Simulation summary

With rev-vdW-DF2, we obtain for the reaction Cu(P(CH3)3)(acac)* → Cu(P(CH3)3)* + acac* on Al-terminated θ-CuAl2(001) precovered with 21.9 Cu per nm² (1.83 nm² cell, acac: acetylacetonate) (remark: the saddle has no imaginary mode on a rigid slab; the surface itself rearranges; counts from the reactant's rearranged layer; the layer is metastable) a dTS(Cu-O), breaking bond of 2.36 angstrom, a net atomic Bader charges summed over the adsorbate in the transition state of -0.28 e and a ZPVE correction to the forward barrier height of -0.02 eV.